Computed values

the (001) CoNi5Pd2 surface (No. 71) (22.5-Å-thick slab) was studied in EAM (force field), where its surface energy equals 2.24 J/m².